First-principles data

Calculations on Sr2AuSbO6 (#12) with PBEsol+D3(BJ) yield an electron effective mass of 3.79 m0.